First-principles data

Compound; System; Functional; Remark; Result
pristine W(110); "reaction [C5H14NSi]* + Al(iBu)3 → iBu* + [C5H14NSi]Al(iBu)2* (Al(iBu)3 = triisobutylaluminium) at a full inhibitor layer of (dimethylamino)trimethylsilane (bound by SiMe3(NMe2) → SiC5H14N* + ½ H2; 2.0 per nm²), 1.48 nm² cell, gas at 10 Pa"; transition-state theory on optB88-vdW//r2SCAN+rVV10; "not checked against measurements; with estimated vibrations"; decadic logarithm of the rate coefficient in s⁻¹ for reaction out of the adsorbed state at 250 °C -14.2
pristine Cu(111); "reaction SiH2(NEt2)2 → SiH(NEt2)2* + H* (SiH2(NEt2)2 = bis(diethylamino)silane) at a full inhibitor layer of butanethiol (bound by BuSH → C4H9S* + ½ H2; 6.1 per nm²), 1.48 nm² cell, gas at 10 Pa"; transition-state theory on optB88-vdW//r2SCAN+rVV10; "not checked against measurements; a surface atom is drawn up, over an unknown barrier; from a constrained structure, not a true saddle; its electronic state is in doubt; with estimated vibrations"; decadic logarithm of the rate coefficient in s⁻¹ for reaction out of the adsorbed state at 250 °C -20.2
OH-terminated amorphous SiO2 (4.1 OH nm⁻²); "reaction O-H* + Hf(NMe2)4 → O-Hf(NMe2)3* + HNMe2 (Hf(NMe2)4 = tetrakis(dimethylamido)hafnium) at a full inhibitor layer of octylphosphonic acid (bound by OctPO3H2 + OH* → PC8H18O3* + H2O; 4.1 per nm²), less one molecule per cell,, 1.45 nm² cell, gas at 10 Pa"; transition-state theory on optB88-vdW//r2SCAN+rVV10; "not checked against measurements; an unconfirmed saddle; one patch of a glass that a learned potential made; the reference layer relaxed to a lower form; the slab has a lower form; with estimated vibrations"; decadic logarithm of the rate coefficient in s⁻¹ for reaction out of the adsorbed state at 250 °C 0.3
amorphous HfO2 with 6.7 OH per nm²; "reaction [C6H6N]* + InMe3 → Me* + [C6H6N]InMe2 (InMe3 = trimethylindium) at a full inhibitor layer of aniline (bound by aniline + OH* → C6H6N* + H2O; 4.2 per nm²), less one molecule per cell,, 1.19 nm² cell, gas at 10 Pa"; transition-state theory on ωB97M-V//r2SCAN+rVV10; "not checked against measurements; from a constrained structure, not a true saddle; one patch of a glass that a learned potential made; the products lie above the transition state; with estimated vibrations"; decadic logarithm of the rate coefficient in s⁻¹ for reaction out of the adsorbed state at 250 °C 1.2
pristine Ru(0001); "reaction [C6H5N]H* + Rh(acac)3 → [C6H5N]Rh(acac)2* + Hacac (Rh(acac)3 = tris(acetylacetonato)rhodium) at a full inhibitor layer of aniline (bound by aniline → C6H6N* + ½ H2; 1.9 per nm²), 1.57 nm² cell, gas at 10 Pa"; transition-state theory on optB88-vdW//r2SCAN+rVV10; "not checked against measurements; the top may be a constrained point on the way into the layer; with estimated vibrations"; decadic logarithm of the rate coefficient in s⁻¹ for reaction out of the adsorbed state at 250 °C -1.9
clean (100)-oriented TiN surface; "reaction [C4H7O]* + MoO2Cl2 → Cl* + [C4H7O]MoO2Cl* at a full inhibitor layer of butanal (bound by butanal → C4H7O* + ½ H2; 5.6 per nm²), 1.78 nm² cell, gas at 10 Pa"; transition-state theory on optB88-vdW//r2SCAN+rVV10; "not checked against measurements; from a constrained structure, not a true saddle; its electronic state is in doubt; the top may be a constrained point on the way into the layer; with estimated vibrations"; decadic logarithm of the rate coefficient in s⁻¹ for reaction out of the adsorbed state at 400 °C 2.4
β-Si3N4(0001) with 6.0 OH and 6.0 NH per nm², carrying the product of O-H* + Ru(dmpd)2 → O-Ru(dmpd)* + Hdmpd; reaction Ru(dmpd)* + H2 → RuH(dmpd)* + H* (with that H on an atom that held the fragment), 1.50 nm² cell, gas at 10 Pa; transition-state theory on ωB97M-V//r2SCAN+rVV10; "not checked against measurements; the precursor's own reaction is doubtful; the slab has a lower form"; decadic logarithm of the rate coefficient in s⁻¹ for reaction out of the adsorbed state at 250 °C 6.8